## Pd7ZnAs2Te2 (space group I4/mmm), neutral Pd vacancy (6-fold site), 24-atom cell, from the pure elements
MS-B86bl results
remark: doubtful: it includes the strain energy of another functional's geometry
formation energy E_f: 1.88 eV

## perovskite CaIrO₃ (001), 10.5 Å film
SevenNet-l3i5 (machine-learned potential) results
surface energy σ: 1.08 J/m²

## HfZr₁₂Al₃ (space group P4/mmm)
r2SCAN+D3(BJ)-ATM results
DOS within ~0.4 eV of EF: 0.981 states/eV per atom

## Hf₅TiN₅ (space group C2/m), neutral missing N atom (site 3 of 3), 33-atom cell
BEEF-vdW results
DOS within ~0.4 eV of EF: 0.436 states/eV per atom

## Cd₂Hg₂STe₃ (space group Pmm2), P substituting for Te (site 1 of 3), 1 in 12
LDA results
remark: doubtful: it includes the strain energy of another functional's geometry
ΔE_sub: 0.93 eV

## Zr₆CoIn₂ (space group P6̄2m)
LDA results
DOS within ~0.4 eV of EF: 1.165 states/eV per atom

## BaGa₂Si₂ (110) (space group Cmcm), 11.9 Å film
r2SCAN+SOC results
remark: doubtful
DOS within ~0.2 eV of EF: 0.277 states/eV per atom

## Fr₂Pd₃Te₄ (110) (space group Fmmm), 6.0 Å film
HSE06 results
E_vac − E_CBM: 3.12 eV

## HfGaAl (space group P4/nmm), Si substituting for Ga, 1 in 8
r²SCAN results
DOS within ~0.4 eV of EF: 0.380 states/eV per atom

## Rh₃Pt (space group P6₃/mmc), neutral Rh antisite on the Pt site, 24-atom cell, Pt-rich
SevenNet-l3i5 (machine-learned potential) results
formation energy E_f: 0.07 eV

## Tl₂MnBr₆ (space group Fm3̄m)
LDA results
CBM effective mass: 0.37 m_0

## Zr5AlSn3 (space group P63/mcm), Si substituting for Al, 1 in 4
r²SCAN results
a-axis length: 8.698 Å
unit-cell parameter c: 5.895 Å
⟨dNN⟩ (dopant site, 8-fold coordination): 2.764 Å
change in cell volume per atom: -0.289 %